Q: What does HSE06 give for a B–Cu defect pair (B_Si–Cu_i) in low quartz (SiO2) (charge -1, spin 1/2, about C2 symmetry, nucleus: O with 2 Si at 1.61 to 1.62 Å, 3.39 Å from the atom with the most spin, mean of 2 alike) (remark: this charge is never the stable one)?
A: The isotropic hyperfine parameter a for ¹⁷O is -5.67 MHz, the oxygen-17 anisotropic hyperfine constant b, defined by A∥ = a + 2b is -0.72 MHz, the ¹⁷O quadrupole coupling constant is -5.47 MHz, the asymmetry of the EFG tensor is 0.15, the Voronoi spin population of the atom is 0.010 electrons and the net s-electron spin within the atom's projector augmented-wave sphere is 0.001 electrons.

Task: estimate the DD-PBE0 on HSE06 geometries result for a substitutional Al impurity at the Hf site (AlHf) in monoclinic HfO2 (No. 14) (charge +1, spin 1, about C1 symmetry, nucleus: O with 1 Al at 2.10 Å and 2 Hf at 2.25 to 2.36 Å, with the most spin) (remark: a lower, rearranged state exists).
Answer: isotropic hyperfine parameter a for ¹⁷O -25.5 MHz, oxygen-17 anisotropic hyperfine constant b, defined by A∥ = a + 2b -62.2 MHz, ¹⁷O quadrupole coupling constant -13.7 MHz and Voronoi spin population of the atom 0.885 electrons

Q: What does HSE06 give for C on O's site in α-Al2O3 (R-3c) (charge +3, spin 1/2, about C1 symmetry, nucleus: O with 4 Al at 1.84 to 1.97 Å, 2.61 Å from the atom with the most spin)?
A: The isotropic hyperfine parameter a for ¹⁷O is -10.5 MHz, the oxygen-17 anisotropic hyperfine constant b, defined by A∥ = a + 2b is -5.20 MHz, the ¹⁷O quadrupole coupling constant is 2.23 MHz, the asymmetry of the EFG tensor is 0.75, the Voronoi spin population of the atom is 0.029 electrons and the net s-electron spin within the atom's projector augmented-wave sphere is 0.001 electrons.

Q: What does r2SCAN on HSE06 geometries give for an Al–N defect pair (AlZn–NO) in InGaZnO4 (No. 10) (Ga and Zn ordered in rows, charge +1, spin 1/2, on the O site with 2 Ga and 2 Zn at a mean 2.03 Å, about Cs symmetry, nucleus: O with 2 Ga at 1.89 to 2.17 Å and 2 Zn at 1.96 to 1.99 Å, 2.81 Å from the atom with the most spin, mean of 2 alike) (remark: in a test radical the isotropic part was over 25% off the all-electron value)?
A: The isotropic hyperfine parameter a for ¹⁷O is -11.3 MHz and the oxygen-17 anisotropic hyperfine constant b, defined by A∥ = a + 2b is -5.71 MHz.

Task: estimate the DD-PBE0 on HSE06 geometries result for an O interstitial (O_i) in wurtzite ZnO (No. 186) (charge +1, spin 1/2, about C1 symmetry, nucleus: O with 4 Zn at 1.93 to 1.98 Å, 2.86 Å from the atom with the most spin).
Answer: isotropic hyperfine parameter a for ¹⁷O -5.38 MHz, oxygen-17 anisotropic hyperfine constant b, defined by A∥ = a + 2b -3.63 MHz, ¹⁷O quadrupole coupling constant -0.95 MHz and Voronoi spin population of the atom 0.020 electrons

Q: What does r2SCAN on HSE06 geometries give for a substitutional Ti impurity at the Hf site (TiHf) in HfZrO4 (No. 7) (polar orthorhombic phase, Hf and Zr in alternate (001) planes, charge +2, spin 1, about C1 symmetry, nucleus: O with 2 Zr at 2.02 to 2.26 Å and 1 Hf at 2.12 Å, 2.68 Å from the atom with the most spin) (remark: a lower, rearranged state exists; in a test radical the isotropic part was over 25% off the all-electron value)?
A: The isotropic hyperfine parameter a for ¹⁷O is -5.99 MHz and the oxygen-17 anisotropic hyperfine constant b, defined by A∥ = a + 2b is -5.47 MHz.

Q: What does PBEsol on HSE06 geometries give for Al on Ti's site in anatase TiO2 (I41/amd) (charge +1, spin 1, about Cs symmetry, nucleus: O with 3 Ti at 1.92 to 2.00 Å, 2.78 Å from the atom with the most spin, mean of 2 alike) (remark: a lower, rearranged state exists)?
A: The isotropic hyperfine parameter a for ¹⁷O is -2.62 MHz, the oxygen-17 anisotropic hyperfine constant b, defined by A∥ = a + 2b is -3.97 MHz, the ¹⁷O quadrupole coupling constant is -0.92 MHz and the Voronoi spin population of the atom is 0.050 electrons.

Q: What does DD-PBE0 on HSE06 geometries give for an O–H defect pair (O_N–H_i) in Si2N2O (No. 36) (charge +1, spin 1/2, about C1 symmetry, nucleus: O with 3 Si at 1.77 to 1.80 Å, part of the defect, 2.9 Å from the atom with the most spin) (remark: this charge is never the stable one)?
A: The isotropic hyperfine parameter a for ¹⁷O is -0.04 MHz, the oxygen-17 anisotropic hyperfine constant b, defined by A∥ = a + 2b is -0.73 MHz, the ¹⁷O quadrupole coupling constant is 6.56 MHz and the Voronoi spin population of the atom is 0.003 electrons.

Task: estimate the r2SCAN on HSE06 geometries result for Ti on Zr's site in monoclinic ZrO2 (P21/c) (charge -2, spin 1, about C1 symmetry, nucleus: O with 3 Zr at 2.11 to 2.20 Å and 1 Ti at 2.26 Å, 2.26 Å from the atom with the most spin) (remark: in a test radical the isotropic part was over 25% off the all-electron value).
Answer: isotropic hyperfine parameter a for ¹⁷O 0.06 MHz and oxygen-17 anisotropic hyperfine constant b, defined by A∥ = a + 2b -1.03 MHz

Q: What does HSE06 give for a Si–vacancy defect pair (SiGa–VGa) in beta-Ga2O3 (charge -1, spin 1/2, on the Ga site with 4 O at a mean 1.84 Å and the Ga site with 4 O at a mean 1.84 Å, about Cs symmetry, nucleus: O with 4 Ga at 1.87 to 2.12 Å, 2.56 Å from the atom with the most spin, mean of 2 alike) (remark: this charge is never the stable one)?
A: The isotropic hyperfine parameter a for ¹⁷O is -7.11 MHz, the oxygen-17 anisotropic hyperfine constant b, defined by A∥ = a + 2b is -7.46 MHz, the ¹⁷O quadrupole coupling constant is -2.30 MHz, the asymmetry of the EFG tensor is 0.17, the Voronoi spin population of the atom is 0.039 electrons and the net s-electron spin within the atom's projector augmented-wave sphere is 0.001 electrons.

Task: estimate the HSE06 result for a H–H defect pair (H_i–H_i) in HfSiO4 (No. 141) (charge -1, spin 1/2, about C2 symmetry, nucleus: O with 1 Si at 1.74 Å and 2 Hf at 2.10 to 2.11 Å, 2.1 Å from the atom with the most spin, mean of 2 alike) (remark: this charge is never the stable one).
Answer: isotropic hyperfine parameter a for ¹⁷O 2.21 MHz, oxygen-17 anisotropic hyperfine constant b, defined by A∥ = a + 2b -5.53 MHz, ¹⁷O quadrupole coupling constant 2.86 MHz, asymmetry of the EFG tensor 0.63, Voronoi spin population of the atom 0.029 electrons and p contribution to the site's PAW-sphere spin magnetisation 0.021 electrons